Computed values

| Formula | Space group | Method | Remark | Electron effective mass [electron masses] |
|---|---|---|---|---|
| CsLiMgO2 | C2/m, monoclinic | PBEsol | - | 0.38 |
| CdBe5S4Te2 | P3m1, trigonal | PBEsol | - | 0.43 |
| ScBiSe3 | P21/m, monoclinic | r²SCAN | - | 0.66 |
| MgSnN2 | I41/amd, tetragonal | WC | doubtful | 0.18 |